Calculated properties

At the DFT-LDA level, Ni3Cu3Sb2 (space group Pmm2) shows a density of states within about 0.2 eV of the Fermi energy of 0.528 states/eV per atom.
According to DFT (PBEsol), Mg3FeSi2O8 (space group Pmc2_1, No. 26) has a max. atomic spin moment m_s of 3.572 μ_B.